DFT results

orthorhombic Br$_{2}$Li$_{5}$N (#71), external pressure of 12 GPa; GGA-PBEsol; V/N 13.0 Å^3/atom
orthorhombic CuTaTiV (#40); HSE03; V/N 14.9 Å^3/atom
fluorite-type nickel disilicide, (110) in-plane biaxial strain of +0.75%; HISS; minimum optical phonon frequency ω$_{min}$ at the Γ point (imaginary modes negative) 315.5 cm-1
rhombohedral Br$_{6}$MgNa$_{2}$Sn (#146); r²SCAN; CBM effective mass 0.85 mₑ
A15 SnV$_{3}$ (#223), uniaxially strained by -1.5% along [110], zero transverse strain; r²SCAN; D(E) averaged from about 0.2 eV below to about 0.2 eV above E$_{F}$ 1.395 states/eV per atom; strain-induced change in total energy 2.580 meV per atom; uniaxial stress (tension positive) -3.434 GPa
hexagonal Ag$_{4}$PdSr (#187); GGA-PBEsol; D(E) averaged from about 0.2 eV below to about 0.2 eV above E$_{F}$ 0.280 states/eV per atom; modulus of rigidity (Hill average) 37.34 GPa; Young's modulus E in the Hill approximation 98.15 GPa; single-crystal elastic constant C11 130.3 GPa; single-crystal elastic constant C12 59.66 GPa; single-crystal elastic constant C13 62.43 GPa
monoclinic Pt$_{3}$S$_{4}$Se$_{2}$ (#12); r2SCAN+D3(BJ); frequency of the highest optical mode at Γ in the computed cell 348.4 cm-1
rhombohedral C$_{3}$NV$_{6}$ (#146); PBEsol+DMFT; largest persistent d-electron local moment in the paramagnet 0.164 μ_B; maximum short-time (τ = 0) d-shell moment 1.790 μ_B; quasiparticle mass enhancement factor m*/m$_{b}$ 1.269
Hf4Mo (R-3m); MACE-MPA-0 (machine-learned potential); formation energy 0.02 eV/atom
orthorhombic Ti$_{2}$O (dititanium monoxide) (#63); vdW-DF-cx; D(E) averaged from about 0.2 eV below to about 0.2 eV above E$_{F}$ 0.421 states/eV per atom
triclinic C$_{2}$PbSi$_{8}$Sn (#1); r²SCAN; D(E) averaged from about 0.4 eV below to about 0.4 eV above E$_{F}$ 0.118 states/eV per atom; frequency of the highest optical mode at Γ in the computed cell 791.6 cm-1
Ba3Sc4O9 (R-3), +3% biaxial strain in the (11-20) plane; r²SCAN (remark: doubtful: two programs disagree under PBEsol); strain-induced change in total energy 21.35 meV per atom
orthorhombic Al$_{2}$BiO$_{8}$Sb (#65); GGA-PBEsol; theoretical VBM–CBM gap 0.40 eV
CdHgZn2Se4 (P-42m), +3% shear strain between [110] and [001]; HSE; mean distance to the closest neighbouring atom 2.522 Å; minimum first-shell distance around Cd 2.637 Å; largest Cd–ligand distance in the first coordination shell 2.651 Å
tetragonal Cl$_{5}$Fr$_{2}$OW (#107); PET-MAD-S 1.6 (machine-learned potential) (remark: without LO-TO splitting); highest Γ-point phonon frequency 967 cm-1
trigonal N$_{2}$Y$_{3}$ (#164); mBEEF; formation energy -1.53 eV/atom
cubic F$_{6}$PbRb$_{2}$Zn (#225); PET-MAD-S 1.6+D3(BJ) (machine-learned potential) (remark: without LO-TO splitting); highest Γ-point phonon frequency 494 cm-1
monoclinic B$_{2}$GeP$_{2}$Si$_{3}$ (#5); r²SCAN; V/N 15.6 Å^3/atom
WNbMo4 (P-3m1); LDA (remark: doubtful); D(E) averaged from about 0.2 eV below to about 0.2 eV above E$_{F}$ 0.529 states/eV per atom
CuGe2Bi3 (Imm2); HSE; formation energy 0.21 eV/atom
trigonal C$_{4}$Nb$_{2}$SiTi (#156); SevenNet-l3i5 (machine-learned potential); minimum optical phonon frequency ω$_{min}$ at the Γ point (imaginary modes negative) 82.13 cm-1
tetragonal AgFrHgS$_{2}$ (#119); r²SCAN; D$_{calc}$ 7.148 g/cm3; mean distance to the closest neighbouring atom 2.881 Å; unit-cell edge length a 4.351 Å; cell parameter along the c axis 14.62 Å; average of the 4 shortest interatomic distances from the Ag site 2.669 Å
ZrPd2Mg (Fm-3m); MS-B86bl; D(E) averaged from about 0.2 eV below to about 0.2 eV above E$_{F}$ 0.601 states/eV per atom
hexagonal CoGeV (#194); AM05; V/N 12.1 Å^3/atom